First-principles data

Within HSE06 hybrid DFT, a C vacancy near the interface of SiO2 on 4H-SiC(11-20) (interface 2, 2.2 Å deep in SiC (4H polytype), site with Si coordination number 4) (remark: one site in one model; one charge is only metastable; the defect moves or rebonds away from this site; this method missed its lab check) is found to have a transition level above valence band of 4H-SiC (0/-2) of 3.27 eV, a transition level below conduction band of 4H-SiC (0/-2) of -0.14 eV, a transition level above valence band of amorphous SiO2 (0/-2) of 5.39 eV and a transition level below conduction band of amorphous SiO2 (0/-2) of 2.09 eV.